When a free-standing (110) film of 6 cation layers cut from tetragonal (P42/nmc) ZrO2 (indexed on a 3.6 × 3.6 × 5.2 Å cell, with 1 HCl taken up on each face per 26 Å² cell) is calculated with HSE06 on r2SCAN+rVV10 geometries (remark: not checked against measurements), the energy of the parent bulk crystal relative to the bulk monoclinic (P21/c) phase is 95.3 meV per cation. When the gas-phase fragmentation Si(O)H2⁺ → Si(O)H⁺ + H with rearrangement of the fragment ion is calculated with ωB97M-V//ωB97X-D3(BJ) (remark: not checked against measurements; the ion is at best metastable), the dissociation energy D_0 is -0.93 eV. We ran r2SCAN+rVV10 on the reaction Ge2H6(g) → GeH3* + GeH3* (dissociative adsorption; GeH3 goes to the Si rest atom and GeH3 to the Si adatom) at an adatom and the nearest rest atom (bare Si and bare Si) on 2×2 adatom structure of clean Si(111) (A = 1.54 nm² per surface cell) and found that its zero-point vibrational energy (ZPVE) correction to the barrier height, measured from the adsorbed state is -0.02 eV, its ΔE_ZPE of the TS with respect to the separated reactants is -0.02 eV, its ZPE contribution to the adsorption energy of the precursor state before reaction is 0.00 eV and its change in zero-point energy from the separated reactants to the product is 0.04 eV. We ran DFT-r2SCAN on an O atom (bonded to 3 In and 1 Ga; 2.93 Å from the defect) at interstitial H (charge +1; as a hydroxyl; nearest metals Ga at 2.5 Å, Ga at 2.6 Å, In at 2.7 Å, In at 3.0 Å and In at 3.0 Å) in amorphous In-Ga oxide (In:Ga = 1:1) (remark: such values missed their lab check; a learned potential made the glass) and found that its C_Q (e²qQ/h) of ¹⁷O is 3.09 MHz and its η (EFG) is 0.84. We ran ωB97M-V//ωB97X-D3(BJ) on the reactant complex of the gas-phase oxidative addition Ru(chd)(CO)2 + NH3 → RuH(NH2)(chd)(CO)2 (singlet; chd: 1,3-cyclohexadiene) (remark: not checked against measurements) and found that its enthalpy relative to the separated reactants at 298 K is -97.6 kJ mol⁻¹. When Si-doped, O-deficient polar orthorhombic Pca2_1 Hf0.5Zr0.5O2 with Si on 3.12% of cation sites and uncompensated vacancies on 1.56% of O sites (relaxed lattice parameters and positions (zero stress), one Zr16Hf15SiO63 SQS, no configurational averaging) is calculated with HSE06 on r2SCAN+rVV10 geometries (remark: not checked against measurements), the calculated VBM–CBM gap (counting any defect levels) is 3.0 eV. When substitutional defect Pd_S in an unsupported 2H-WS2 sheet one monolayer thick is calculated with rev-vdW-DF2, the stable defect charge q (E_F = midgap) is 0.00 e. When an O atom (bonded to 1 In, 1 Ga and 1 Zn; 3.11 Å from the defect) at interstitial H (charge -1; as H on metal; nearest metals In at 1.8 Å, In at 2.3 Å, Zn at 2.4 Å, Zn at 3.0 Å and Zn at 3.1 Å) in amorphous InGaZnO_x (In/Ga/Zn molar ratio 2/1/1) is calculated with HSE06 on r2SCAN geometries (remark: such values missed their lab check; a learned potential made the glass; usually not the lowest form at this charge), the C_Q (e²qQ/h) of ¹⁷O is 4.93 MHz. When an O atom (bonded to 1 In and 3 Zn; to 2 In and 2 Zn without the defect; 2.86 Å from the defect) at an O vacancy holding one H (charge -1; as H on metal; the missing O was bonded to 3 In and 1 Ga; nearest metals Ga at 2.0 Å, In at 2.2 Å, In at 2.3 Å, In at 2.7 Å and In at 3.0 Å) in low-density a-InGaZnO4 (ρ = 5.53 g/cm³) is calculated with HSE06 on r2SCAN geometries (remark: such values missed their lab check; a learned potential made the glass; metals trap two of the electrons, and in HSE06 such forms are almost never as stable as charge +1), the C_Q (e²qQ/h) of ¹⁷O is 3.54 MHz. We ran r2SCAN+rVV10 on the reaction Hf-O + H2O → Hf-OH + H-O of one molecule with one Hf-O bond in amorphous HfO2 (at one 2.08 Å bond picked for a low transition state, with the attacked Hf bonded to 6 O, and the leaving O to 3 Hf at angles of 106° and 147° to the bond) (remark: this method missed its lab check on reaction energies; a learned potential made the glass; other bonds change too; the search is unsure in glasses with a metal; the attacked bond doesn't fully break) and found that its product-state energy with the free molecule plus empty glass as the zero of energy (negative = more stable) is -0.86 eV. When Ag_i in CuAu-ordered GaAlAs2 in #115 (chemically ordered alloy) is calculated with DFT-r2SCAN (remark: the guest may have taken a host atom's site), the Bader charge of the Ag atom in charge state -1 is 0.03 e. When Ar_i in scandium trialuminide in #221 (most stable site, Ar takes a site of Al and pushes that atom out, Ar next to 9 Al and 4 Sc, host Al displaced off the lattice sites, Ar taken from Ar gas) is calculated with RPBE on rescaled r2SCAN geometries (remark: not checked against measurements; the small cell strains the interstitial, raising its energy), the heat of solution without zero-point correction is 7.76 eV and the solution energy including r2SCAN zero-point energy is 7.79 eV. We ran r2SCAN with HSE06 band edges on Cr_i in zinc-blende GeSi in #216 (remark: a lower state may be missing) and found that its highest stable charge state is 1 e and its lowest stable charge state is 0.00 e. When cyclo[C(CC)CHCHC(CH)CHCH]* + O* → cyclo[C(C)CHCHC(CC)CHCH]* + OH* on Ru(0001) is calculated with harmonic transition-state theory on RPBE//rev-vdW-DF2, the log10 of the forward rate constant in s⁻¹ at 200 °C, per site at unit coverages is -1.4, the log10 of the forward rate constant in s⁻¹ at 300 °C, per site at unit coverages is 1.2, the log10 of the forward rate constant in s⁻¹ at 400 °C, per site at unit coverages is 3.0 and the log10 of the reverse rate constant in s⁻¹ at 300 °C, per site at unit coverages is 5.1. When the cleavage by aqueous HCl of the Nb–N bond in a NbO(OH)2-NHNbO(OH)2 cluster modeling the oxidized surface of niobium nitride (route starting with metal binding of the new group, in 1 M pre-associated etchant with 3 extra explicit solvent waters) is calculated with LC-ωPBE-D3(BJ)/SMD//B3LYP-D4 (remark: this method missed its lab check; the change with temperature is unreliable; rough, as its top isn't a saddle; the metal has fewer neighbors than in many solids, so may react far more easily than its film; the metal may hold too few waters; ωB97M-V's barriers on metals are below measured ones; forms with a further bridge, which can be much lower, were left out), the log10 k (Eyring, per bond, k in s⁻¹, 80 °C, 1 M preassociated etchant) is 7.9. When an isolated Ru adatom on Ta(110) whose top layer contains Ni at a fraction of 1/4 is calculated with transition-state theory on PBEsol (remark: not checked against measurements; the added element's arrangement is assumed; the prefactor is assumed, and may be tenfold off; only a scale, as the barrier is under 3 kT), the adatom-surface atom exchange rate per path at 400 °C is 1.7e+11 s⁻¹. When acac* + NH3* → Hacac* + NH2* on Rh(111) (Hacac: acetylacetone (enol), acac: acetylacetonate) is calculated with harmonic transition-state theory on r2SCAN+rVV10//rev-vdW-DF2 (remark: the same calculation in rev-vdW-DF2 missed its lab check on barriers; the slab's lower magnetic state isn't used), the log10 of the forward rate constant in s⁻¹ at 200 °C, per site at unit coverages is 2.7, the log10 of the forward rate constant in s⁻¹ at 300 °C, per site at unit coverages is 4.4, the log10 of the forward rate constant in s⁻¹ at 400 °C, per site at unit coverages is 5.5 and the log10 of the reverse rate constant in s⁻¹ at 300 °C, per site at unit coverages is 7.6. When the CH2CH* → CH2* + CH* step on the Ni-terminated (100) facet of δ-Ni2Si, indexed with b < a < c is calculated with optB88-vdW//rev-vdW-DF2 (remark: not checked against measurements), the Δ_rE for separately adsorbed species is 0.81 eV. We ran PBEsol ΔSCF on r2SCAN+rVV10 geometries on a C atom (in C2H5Zn; bonded to 2 H, C and Zn) of reacted ZnEt2 (split into C2H5Zn (on Mo) and C2H5 (on Mo)) on Mo(110) slab with a p(2×1) array of O adatoms in threefold-coordinated hollows (½ monolayer) (0.89 nm⁻² coverage) (remark: its lab check passed, but had no case like this; other products may be lower) and found that its C 1s BE (vs. E_F, one-point calibration to experiment) is 283.30 eV. When an O atom (bonded to 2 In, 1 Ga and 1 Zn; 3.37 Å from the defect) at an O vacancy holding two H (charge 0; as two H on metals; the missing O was bonded to 1 In, 1 Ga and 1 Zn; nearest metals Ga at 2.2 Å, Zn at 2.2 Å, In at 2.3 Å, Zn at 3.3 Å and Zn at 3.5 Å) in amorphous InGaZnO_x (In/Ga/Zn molar ratio 1/3/6) is calculated with HSE06 on r2SCAN geometries (remark: such values missed their lab check; a learned potential made the glass), the C_Q (e²qQ/h) of ¹⁷O is 5.30 MHz. When the reaction Ir* + 2 HCl(g) + 2 CO(g) → IrCl2(CO)2(g) + H2(g) at the added Ir atom (originally bonded to 3 Ir) on adatom-bearing Ir(111) (surface area of 1.59 nm² per cell) is calculated with RPBE//r2SCAN+rVV10 (remark: not checked against measurements; a structure isn't fully relaxed; its electronic state is in doubt), the energy of the overall reaction per atom removed is -2.34 eV. We ran DD-RSH-CAM on P_i in 2H-molybdenum disulphide (remark: a lower state may be missing; this method missed its lab check) and found that its (−/0) charge transition level above the VBM is 0.19 eV and its (−/0) charge transition level below the CBM is 1.27 eV. When the gas-phase reaction InMe(OH)2 → In(OH)2 + Me is calculated with PBE0-D3(BJ), the length of the In-C bond to the dissociating ligand before dissociation is 2.122 Å, the sum of Wiberg-Mayer bond orders to the leaving ligand is 0.90, the relaxed force constant of the bond that breaks is 210 N/m, the q_Bader(LG), reactant (LG = leaving group) is -0.29 e and the electronic dissociation energy to unrelaxed fragments is 311 kJ mol⁻¹. When Sc_Si in alpha-quartz silica (charge 0, spin 1/2, about C1 symmetry, nucleus: O with 1 Si at 1.59 Å and 1 Sc at 1.91 Å, 2.94 Å from the atom with the most spin) is calculated with DFT-HSE06 (remark: HSE06, which gave the structure, may spread the hole too far), the isotropic ¹⁷O HFCC is -10.4 MHz, the anisotropic ¹⁷O hyperfine coupling constant b (A∥ = a + 2b) is -12.3 MHz, the site spin magnetisation (Voronoi-cell integration) is 0.074 electrons, the N_s↑ − N_s↓ in the atom's PAW sphere is 0.002 electrons and the atomic p spin population ρ_p (PAW sphere) is 0.065 electrons.